Calculated properties

When La2Zn2In3 in Cmcm is calculated with r2SCAN meta-GGA, the small-sphere absorption in water over the 400–700 nm range is 15 μm²/μm³ and the small-sphere absorption in water over the 700–1350 nm range is 3.9 μm²/μm³.
When Sc6Rh2O in P21/c is calculated with r2SCAN meta-GGA, the site-projected magnetic moment of Rh is 0.04 μB.
When orthorhombic La2Co2Rh3B4 in Fmmm is calculated with r2SCAN meta-GGA (remark: metallic, and in good metals electrons carry most of the heat), the B/G is 1.93, the longitudinal wave speed cL is 6.05 km/s, the transverse speed of sound is 3.35 km/s, the average elastic wave velocity vm is 3.73 km/s, the TD is 469 K and the minimum lattice thermal conductivity κ_min is 1.3 W/m-K.
When rhombohedral EuLuSe2 in R-3m is calculated with r2SCAN meta-GGA, the net magnetic moment μ is 0.00 μ_B/atom.
When rhombohedral Bi6MoO12 in R-3 is calculated with r2SCAN shifted to the HSE06 gap, the RI (long-wavelength limit) is 2.51, the optical permittivity ε_opt is 6.30, the real refractive index (589 nm) is 2.70, the double refraction at long wavelengths is 0.055, the optical anisotropy Δn (589 nm) is 0.110 and the V-number is 8.9.
When tetragonal Sr4MgIn in P4/mmm is calculated with r2SCAN meta-GGA, the mean atoms-in-molecules (AIM) charge on Sr is 0.96 e, the mean atoms-in-molecules (AIM) charge on Mg is -1.87 e and the mean atoms-in-molecules (AIM) charge on In is -1.98 e.
When Yb2O2Te in P-3m1 is calculated with r2SCAN meta-GGA, the D(EF) with spin-orbit interaction is 2.81 per eV per atom.
We ran r2SCAN + SOC on tetragonal Hf2ZrNi4Bi2Sb2 in I-42m and found that its spin splitting of the valence band is 32 meV, its spin-splitting coefficient αVB is 0.53 eV Å, its conduction band spin-splitting energy is 10 meV and its spin-splitting parameter α of the conduction band is 0.25 eV Å.
When orthorhombic ScGaAl in Immm is calculated with r2SCAN meta-GGA, the avg. Im ε_inter for λ from 800 to 2500 nm is 28.
When CuGeS3 in P21/m is calculated with HSE06 hybrid DFT, the calculated electronic band gap is 0.00 eV.
We ran r2SCAN meta-GGA on orthorhombic Hf3Co4Ge2Si2 in Immm and found that its elastic tensor component C11 is 289 GPa, its elastic tensor component C12 is 135 GPa, its elastic tensor component C13 is 89.5 GPa, its elastic tensor component C22 is 324 GPa, its elastic tensor component C23 is 99.8 GPa and its elastic tensor component C33 is 362 GPa.
We ran r2SCAN meta-GGA on tetragonal FeIr5Al4 in P4/mmm and found that its site-projected magnetic moment of Fe is 3.40 μB.
When monoclinic Sr2PdAu in P21/m is calculated with r2SCAN meta-GGA, the strontium 4d density of states at the Fermi energy per eV per strontium atom is 0.39, the palladium 4d density of states at the Fermi energy per eV per palladium atom is 0.087 and the gold 5d density of states at the Fermi energy per eV per gold atom is 0.031.
We ran r2SCAN meta-GGA on tetragonal NiAuGa4 in P4/mmm and found that its imaginary part of the interband dielectric function at 0.5 eV is 49, its imaginary part of the interband dielectric function at 0.75 eV is 49, its imaginary part of the interband dielectric function at 1 eV is 36, its imaginary part of the interband dielectric function at 1.25 eV is 23, its imaginary part of the interband dielectric function at 1.5 eV is 14 and its imaginary part of the interband dielectric function at 2 eV is 15.
We ran r2SCAN meta-GGA on tetragonal Ta2CoNiIr2Zn2 in P-4m2 and found that its tantalum 5d density of states at the Fermi energy per eV per tantalum atom is 0.59, its cobalt 3d density of states at the Fermi energy per eV per cobalt atom is 0.31, its nickel 3d density of states at the Fermi energy per eV per nickel atom is 0.72, its iridium 5d density of states at the Fermi energy per eV per iridium atom is 0.32 and its zinc 3d density of states at the Fermi energy per eV per zinc atom is 0.009.
We ran r2SCAN+U on AgCo2GaF8 in C2/m and found that its hydrostatic pressure coefficient of the energy gap is -2.9 meV/GPa, its calculated hydrostatic deformation potential of the gap (dE_g/dlnV) is 0.30 eV, its calculated rate of change of the minimum vertical gap with the natural logarithm of volume is 0.02 eV, its logarithmic derivative of the magnetic moment with respect to volume is 0.03 and its bulk modulus under hydrostatic loading is 102 GPa.